First-principles data

baddeleyite-type hafnium oxide, N incorporated on the O sublattice paired with Sr incorporated on the Hf sublattice, charge +2, spin 1/2, on the O site with 3 Hf at a mean 2.08 Å, about C1 symmetry, nucleus: Hf with 7 O at 2.05 to 2.25 Å and 1 N at 2.91 Å, 2.91 Å from the atom with the most spin; DFT-HSE06 (remark: the isotropic part lacks core polarization); isotropic hyperfine coupling constant of ¹⁷⁷Hf 20.4 MHz; ¹⁷⁷Hf anisotropic hyperfine parameter b (A∥ = a + 2b) 1.53 MHz
HfZrO₄ (HZO) [Pc], Ga incorporated on the Hf sublattice paired with Ta incorporated on the Hf sublattice, polar orthorhombic phase, Hf and Zr in alternate (001) planes, charge -1, spin 1/2, about C1 symmetry, nucleus: Hf with 7 O at 2.04 to 2.26 Å, 3.77 Å from the atom with the most spin; DFT-HSE06 (remark: hardly checked against measurements for such a metal; the isotropic part lacks core polarization); isotropic hyperfine coupling constant of ¹⁷⁷Hf 2.49 MHz; ¹⁷⁷Hf anisotropic hyperfine parameter b (A∥ = a + 2b) 0.39 MHz